Calculated properties

MoReSSe7W2, freestanding sheet by r2SCAN (remark: doubtful: it includes the strain energy of another functional's geometry) => energy of mixing from W2MoReS8 and W2MoReSe8 as such sheets 14.45 meV/atom